Simulation summary

Q: What does EAM (force field) give for Co3Au (Pm-3m) (remark: without LO-TO splitting)?
A: The top optical phonon is 249 cm-1.

Q: What does PBEsol give for Zn2PI (R3m) (at 0.5 GPa) (remark: without LO-TO splitting)?
A: The top optical phonon is 354 cm-1.